Computed values

Formula  Functional  Remark  Charge on the nickel centre in the product by Hirshfeld partitioning [e]
gas-phase oxidative addition of Si₂H₆ to Ni(PF₃)₃ to form Ni(SiH₃)₂(PF₃)₃  ωB97X-D3(BJ)  -  -0.25
the gas-phase oxidative addition NiCl2 + SiH4 → NiH(SiH3)Cl2  ωB97X-D3(BJ)  spin-contaminated; a species has a lower, rearranged form; a species is a high-lying singlet, not what would really form  0.15